First-principles data

At the GGA-PBE level, Ti2AlC MAX phase shows a volume of 14.0 Å³ per atom.

At the GGA-PBEsol level, Cd2SSe (P-4m2, tetragonal) shows a computed band gap of 0.68 eV.